{"formula": "SrPb2Br6", "sg": "C2/m", "xc": "r2SCAN + SOC", "valence-band spin splitting [meV]": 0.00, "spin-splitting coefficient α_VB [eV Å]": 0.00, "SOC-induced conduction-band spin splitting [meV]": 0.00, "conduction-band spin-splitting coefficient α [eV Å]": 0.00}
{"formula": "Na2MgI2Br2", "sg": "Cmmm", "xc": "r2SCAN+rVV10", "E_above_hull [meV per atom]": 24, "E_coh [eV per atom]": 2.97, "density ρ [g/cm³]": 3.75, "ΔE_f with SOC [eV per atom]": -1.540}
{"formula": "ditin(II) oxide sulfate", "sg": "P-42_1c", "xc": "HSE06 hybrid DFT", "computed lowest direct bandgap [eV]": 4.59, "computed E_gap with SO coupling [eV]": 4.56, "computed smallest same-k valence-to-conduction gap with SOC [eV]": 4.56}
{"formula": "Ba2CuIr3O12", "sg": "C2/m", "xc": "r2SCAN meta-GGA", "d_NN(Ir–O) [angstrom]": 1.78, "d_NN(Cu–O) [angstrom]": 1.85, "d_NN(Ba–O) [angstrom]": 2.56}
{"formula": "La2Ir2AsPO2", "sg": "P4mm", "xc": "r2SCAN meta-GGA", "bulk resistivity times mean free path along the axis where the product is largest [×10⁻¹⁶ Ω m²]": 427}
{"formula": "Mn20Si12C", "sg": "P2/m", "xc": "r2SCAN meta-GGA", "cell volume per atom [Å³/atom]": 12.2}
{"formula": "Cs3Ac2NpTe6", "sg": "C2/m", "xc": "r2SCAN+rVV10", "average partial charge on cesium by Bader partitioning [e]": 0.76, "average partial charge on actinium by Bader partitioning [e]": 1.92, "average partial charge on neptunium by Bader partitioning [e]": 1.71, "average partial charge on tellurium by Bader partitioning [e]": -1.31}
{"formula": "KInGe2Cl8", "sg": "P-1", "xc": "r2SCAN+rVV10", "In NQCC (absolute value) [MHz]": 249, "highest nuclear quadrupole resonance frequency of indium [MHz]": 41.4, "principal EFG component V_zz at the Ge site [×10²¹ V/m²]": -14.2, "asymmetry parameter η of the Ge EFG tensor": 0.20, "Ge NQCC (absolute value) [MHz]": 67.5, "highest nuclear quadrupole resonance frequency of germanium [MHz]": 11.2}
{"formula": "Rb3Y2ScSe6", "sg": "C2/m", "xc": "r2SCAN+rVV10", "effective mass of holes in the a direction [mₑ]": 0.50, "b-axis hole mass m_h,b [mₑ]": 0.51, "out-of-plane hole effective mass (⊥ ab) [mₑ]": 3.8}
{"formula": "Nd2B8O15", "sg": "P2/c", "xc": "r2SCAN meta-GGA", "c-axis hole effective mass [mₑ]": 1.8, "b-axis hole mass m_h,b [mₑ]": 8.2}
{"formula": "Sc2MgAu4Ga", "sg": "R-3m", "xc": "r2SCAN meta-GGA", "d_NN(Mg–Au) [angstrom]": 2.81, "d_NN(Sc–Au) [angstrom]": 2.82, "d_NN(Au–Ga) [angstrom]": 2.88}
{"formula": "ScZn2Sn2", "sg": "Cmcm", "xc": "r2SCAN meta-GGA", "real part of the dielectric function at 633 nm": -2.4, "ε_2 at 633 nm": 33}